formation of surface-bound Al(CH3) and acac fragments from Al(acac)(CH3) adsorbed on the Al/Ru-terminated (110) facet of RuAl, acac: acetylacetonate; optB88-vdW//rev-vdW-DF2 (remark: the same calculation in rev-vdW-DF2 missed its lab check; DFT didn't follow the whole path); activation barrier from the adsorbed reactant: 0.69 eV
TaN (tantalum nitride) (P-62m, hexagonal), palladium dopant on a tantalum site, most stable of the symmetry-inequivalent sites; r2SCAN meta-GGA; Bader charge of Pd: -0.08 e; magnetic moment of Pd: 0 μB; relaxation volume: 1.5 Å³; shortest Pd-N distance: 2.01 Å
N_O near the SiO2/Al0.25Ga0.75N polar-face interfaces, 1.1 Å on the a-SiO2 side of interface 1, Al0.25Ga0.75N(0001) metal face, at a site bonded to 1 Al + 1 Si; HISS (remark: one site in one model; the same calculation in HSE06 missed its lab check); effective correlation energy U (charge +2): 1.02 eV; effective correlation energy U (charge +1): 0.85 eV; effective correlation energy U (charge 0): 1.27 eV
F on O's site in amorphous Ga-Zn oxide (Ga:Zn = 1:2), at an O site originally bonded to Zn at 1.90 Å, Zn at 1.92 Å, Zn at 1.95 Å, Zn at 2.04 Å; DD-PBE0 (remark: a learned potential made the glass; not checked against measurements; one site in one model); Fermi level, counted upwards from the conduction band minimum, at which the ion takes two electrons and parts into a neutral O vacancy and a distant ion (charge +1): -0.33 eV
rutile GeO2, mercury dopant on a germanium site, total magnetization (μB): 1 for q = -1, 0 for q = -2; HISS + one-dimensional multiphonon theory with HSE06 coupling (remark: other routes probably dominate; such values missed their lab check badly, and real capture can be far faster); direct multiphonon capture cross-section at 300 K (electron capture at charge -1): 2.3e-22 cm²
a-In-Ga-O (cation ratio In:Ga = 1:1), O atom (neighbours In at 2.07 Å (which has 6 O), In at 2.16 Å (6 O), In at 2.19 Å (5 O), In at 2.21 Å (5 O)), melt-quench model no. 7, without defects, 1 eV smearing, energy calibration from the experimental ZnO peak position; r2SCAN with half a core hole (remark: such values missed their lab check; a learned potential made the glass); onset of the O K-edge absorption (where the cross-section reaches 0.25 Mb): 531.85 eV; centroid of the O K-edge absorption (over 528 to 548 eV): 538.41 eV; peak energy of the O K-edge absorption (1st of 2 peaks): 533.9 eV; peak energy of the O K-edge absorption (2nd of 2 peaks): 539.8 eV
diamond cubic Si (Fd-3m), As on Si's site next to interstitial Si, net spin 0 μB at charge +1 and 1 μB at charge 0; DD-r2SCAN (remark: it has rearranged away from the named sites; one vibration describes it poorly; such barriers missed their lab check, and real ones can be far lower); Marcus capture barrier (electron capture at charge +1): 0.25 eV; classical capture barrier from the configuration-coordinate curves (hole capture at charge 0): 0.00 eV; Marcus capture barrier (hole capture at charge 0): 0.00 eV
isolated Mo atom adsorbed at the B-type ledge of Ru(0001) (triangular microfacet geometry); r2SCAN+rVV10 (remark: this method missed its lab check on barriers; the program warned about an electronic state; the slab's magnetism may be an artefact); hopping barrier on the upper terrace: 0.596 eV; barrier for descending the step by a hop, from its upper edge: 0.895 eV; barrier for descending the step by exchange, from its upper edge: 0.492 eV
an O vacancy with added H near the interface of amorphous HfO2 on amorphous InGa3Zn2O8, 2.0 Å into the amorphous HfO2 from interface 1; HISS (remark: one site in one model; includes a wider rearrangement of the stack; a lower structure may be missing; the passivant doesn't stay bonded at the defect; its depth differs with its charge; not checked against measurements); binding energy (positive if bound) relative to a free H atom (Fermi level at the VBM of amorphous InGa3Zn2O8): 6.25 eV; binding energy (positive if bound) relative to a free H atom (Fermi level at mid-gap of amorphous InGa3Zn2O8): 4.35 eV; binding energy (positive if bound) relative to a free H atom (Fermi level at the CBM of amorphous InGa3Zn2O8): 2.44 eV
a-Ga-Zn-O (cation ratio Ga:Zn = 5:1), O atom (bonded to 2 Ga and 1 Zn at 1.81 to 2.01 Å), defect-free, melt-quenched sample 5; r2SCAN meta-GGA (remark: such values missed their lab check; a learned potential made the glass); quadrupole coupling C_Q of ¹⁷O: 5.23 MHz; field-gradient asymmetry η: 0.51
gaseous Al(CH3)Br2, 10 Pa mixed with 100 Pa of N2; unimolecular rate theory on ωB97M(2)//PBE0-D3(BJ) (remark: the same calculation in ωB97M-V missed its lab check on main-group rates); log10 of an upper bound on the total one-step unimolecular decomposition rate in s⁻¹ (100 °C): -30.9; log10 of an upper bound on the total one-step unimolecular decomposition rate in s⁻¹ (200 °C): -20.7
surface reaction cyclo[CH(SiI)CHCHCHCH](ads) → cyclo[CH(Si)CHCHCHCH](ads) + I(ads) on Ti5Si3(0001) with mixed Si/Ti termination; optB88-vdW//rev-vdW-DF2 (remark: not checked against measurements; the program warned about an electronic state); reaction energy (each species adsorbed separately): -1.18 eV
layered hexagonal (held flat) AlN with Ca on 16.7% of the cation sites and Hf on 16.7% of the cation sites, clamped to the wurtzite phase's (0001) plane at -1% biaxial strain, one quasi-random Al32Ca8Hf8N48 cell; GGA-PBEsol (remark: not checked against measurements); energy relative to the wurtzite film: 331.4 meV per formula unit
an extra Mo atom in amorphous Ti37Al27C36, relaxed from the largest voids, mean over sites; PBEsol on r2SCAN geometries (remark: the same calculation in r2SCAN missed its lab check; a learned potential made the glass; an estimate, as the glass settled further at some sites; single hops understate the barrier to diffusion); solution energy at the easiest hop's saddle (against bulk Mo): 1.90 eV
rock salt ZnO with La on 4.17% of the cation sites and compensating vacancies on 2.08% of the cation sites, stress-free, one quasi-random Zn45La2O48 cell; r2SCAN+rVV10 (remark: this method missed its lab check); energy relative to the wurtzite phase: 148.6 meV per formula unit
transition state for the gas-phase abstraction reaction SiH(CH3)3 + CH3 → Si(CH3)3 + CH4, along the doublet reaction coordinate; ωB97X-D3(BJ); magnitude of the imaginary frequency: 1165 cm-1; total Hirshfeld charge on the first reactant's atoms: 0.04 e; net spin population on the first reactant's atoms: 0.38